r2SCAN+rVV10 predicts that Eu-doped tetragonal (P42/nmc) Hf0.5Zr0.5O2 with Eu on 18.8% of cation sites and compensating vacancies on 4.69% of O sites (zero external stress, random alloy modelled by one Hf13Zr13Eu6O61 SQS) (remark: the tetragonal cell is distorted, and is tetragonal only on average; nearer to cubic than to tetragonal) has an effective coordination number of Eu of 7.4, a mean bond length of Eu of 2.366 Å, an effective coordination number of Hf of 6.7, a mean bond length of Hf of 2.136 Å, an effective coordination number of Zr of 6.7 and a mean bond length of Zr of 2.157 Å.
r2SCAN+rVV10 gives HfO2 (polar orthorhombic Pca2₁) doped with Eu on 6.25% of the cation sublattice and charge-balanced by vacancies on 1.56% of O sites (zero external stress, random alloy modelled by one Hf30Eu2O63 SQS) an effective coordination number of Eu of 6.4, a mean bond length of Eu of 2.303 Å, an effective coordination number of Hf of 6.7, a mean bond length of Hf of 2.129 Å, an effective coordination number of O of 3.4 and a mean bond length of O of 2.134 Å.